Q: What does DFT (r2SCAN) give for a (061)-oriented orthorhombic Al2Fe3B2 surface in #65?
A: The workfunction is 4.67 eV.